Computed values

1. Hf2NbTe2 (hafnium niobium telluride) (#139): linear response in r2SCAN electron-phonon coupling λ in r2SCAN 0.38
2. ZrGa2-type Al2Ti: linear response in r2SCAN electron-phonon coupling λ in r2SCAN 0.18
3. Sc4Ir7Si6 (Im-3m): linear response in r2SCAN electron-phonon coupling λ in r2SCAN 0.29
4. Hf-Hg compound HfHg (#129): linear response in r2SCAN electron-phonon coupling λ in r2SCAN 0.91
5. Ti3C2N (Immm): linear response in r2SCAN electron-phonon coupling λ in r2SCAN 0.38
6. ZrIrSi (zirconium iridium silicide) (#62): linear response in r2SCAN electron-phonon coupling λ in r2SCAN 0.69
7. Ba2TaO4 (barium tantalum oxide) (#139): linear response in r2SCAN electron-phonon coupling λ in r2SCAN 0.37
8. Ti2AsTe2 (#166): linear response in r2SCAN electron-phonon coupling λ in r2SCAN 0.32
9. W2CoB2 (Immm): linear response in r2SCAN electron-phonon coupling λ in r2SCAN 0.34
10. Ba4Nb4O11 (barium niobium oxide) (#123): linear response in r2SCAN electron-phonon coupling λ in r2SCAN 0.19